Computed values

We ran DD-PBE0 on HSE06 geometries on titanium in an interstitial position in monoclinic HfO2 [P2_1/c, monoclinic] (charge +1, spin 1/2, about Ci symmetry, nucleus: Hf with 7 O at 2.05 to 2.24 Å, 2.96 Å from the atom with the most spin, mean of 2 alike) (remark: hardly checked against measurements for such a metal; the isotropic part lacks core polarization) and found that its isotropic hyperfine coupling constant of ¹⁷⁷Hf is -7.13 MHz and its axial part (A∥ − A_iso)/2 of the ¹⁷⁷Hf hyperfine tensor is 1.29 MHz.